DFT results

Ba<sub>9</sub>In<sub>4</sub> (space group I4/m, No. 87), (101) surface plane, thickness t = 16.2 Å
functional: r2SCAN+SOC
remark: doubtful: it includes the strain energy of another functional's geometry
specific surface energy: 0.38 J m⁻²

ordered Hf<sub>0.5</sub>Ti<sub>0.5</sub>Si<sub>2</sub> (space group Pmma, No. 51), Si<sub>Ti</sub>[0] defect, 48-site supercell
functional: optB88-vdW
average DOS within approximately ±0.4 eV of the Fermi level: 0.267 states/eV per atom

Cs<sub>2</sub>AgPbBr<sub>5</sub>Cl (space group I4mm, No. 107)
functional: r²SCAN
incompressibility: 26 GPa

ordered Ta<sub>0.5</sub>Nb<sub>0.5</sub>S<sub>2</sub> (space group I4<sub>1</sub>md, No. 109)
functional: GGA-PBEsol
ΔH<sub>f</sub>: -0.97 eV per atom

PdPtCo<sub>2</sub>Ge<sub>2</sub> (space group P4mm, No. 99), Al<sub>Ge</sub> defect (next to 4 Co, 1 Pd and 4 Pt), 1 in every 8 substituted
functional: HSE12s
average DOS within approximately ±0.4 eV of the Fermi level: 0.229 states/eV per atom
spin polarization P close to the Fermi level: 10.59 %
total spin moment per cell: 12.16 μ_B
largest atomic spin magnetic moment: 1.755 μ_B

HfCoGe (space group Pnma, No. 62), (001) surface plane, thickness t = 14.2 Å
functional: r²SCAN
electron work function: 3.73 eV

La<sub>2</sub>GaTe (space group R-3m, No. 166), (11-20) surface plane, thickness t = 6.5 Å
functional: r²SCAN
specific surface energy: 0.86 J m⁻²

AuCoO2 (space group R-3m), (11-20) surface, 12.9 Å film
functional: r2SCAN+rVV10
net magnetization: 0.22 μ_B/atom

ordered Sc<sub>0.2</sub>In<sub>0.8</sub>N (space group Cm, No. 8), V<sub>In</sub>[0] defect (site 4 of 4), 30-site supercell
functional: vdW-DF2
total spin moment per cell: 3 μ_B
largest atomic spin magnetic moment: 0.696 μ_B

ZrPdGe (space group P2<sub>1</sub>/m, No. 11), Pd<sub>Zr</sub>[0] defect (next to 5 Ge, 6 Pd and 4 Zr), 36-atom host supercell, chemical potentials taken from the elemental phases
functional: r²SCAN
E<sub>f</sub>: 2.23 eV

low-cristobalite BeF<sub>2</sub>, (001) surface plane, thickness t = 8.3 Å
functional: WC
CBM depth below vacuum: 1.82 eV

Ti4Ta2C5 (space group C2/m)
functional: GGA-PBEsol
average DOS within approximately ±0.4 eV of the Fermi level: 0.323 states/eV per atom

ordered W<sub>0.8</sub>Mo<sub>0.2</sub>S<sub>2</sub> (space group R3m, No. 160), V<sub>S</sub>[0] defect (site 8 of 10), 45-atom host supercell, chemical potentials taken from the elemental phases
functional: HSE06+D3(BJ)
remark: doubtful: it includes the strain energy of another functional's geometry
E<sub>f</sub>: 3.98 eV

YCoSn (space group Pnma, No. 62), (100) surface plane, thickness t = 7.2 Å
functional: r2SCAN+rVV10
electron work function: 4.45 eV

Pt<sub>3</sub>B<sub>2</sub> (space group R-3c, No. 167)
functional: GGA-PBEsol
stiffness matrix element C33: 278.8 GPa
stiffness matrix element C44: 138.4 GPa
Poisson's ratio (Voigt–Reuss–Hill average): 0.348
polycrystalline P-wave velocity: 4.818 km/s
polycrystalline shear wave velocity: 2.326 km/s
θ<sub>D</sub> from the mean sound velocity: 339.2 K

Ag<sub>2</sub>GeTe<sub>3</sub> (space group Cmc2<sub>1</sub>, No. 36), (110) surface plane, thickness t = 13.2 Å
functional: HISS
calculated direct gap E<sub>g</sub>,dir: 1.470 eV